{"compound": "Y2InGe2", "space_group": "Cmmm, no. 65", "method": "DFT (r2SCAN)", "spectral width of the hyperbolic regime [eV]": 0.00, "absorptive part ε2 of the interband dielectric function averaged from 800 to 2500 nm": 34}
{"compound": "Bi2O2S", "space_group": "P-3m1, no. 164", "method": "DFT (r2SCAN)", "ΔE_hull [meV/atom]": 40, "cohesive energy [eV per atom]": 3.64, "D_calc [g/cm3]": 8.66, "ΔEf with SOC [eV per atom]": -0.821}